Calculated properties

compound & symmetry & functional & bulk modulus [GPa] \\
\hline
Zr15N16 & P-1, No. 2 & DFT (r2SCAN) & 247 \\
MnTh3Si5 & Imma, No. 74 & DFT (r2SCAN) & 109 \\
WNb2Lu3O12 & P-1, No. 2 & DFT (r2SCAN) & 112 \\
Mo10Rb3N15 & Amm2, No. 38 & DFT (r2SCAN) & 157 \\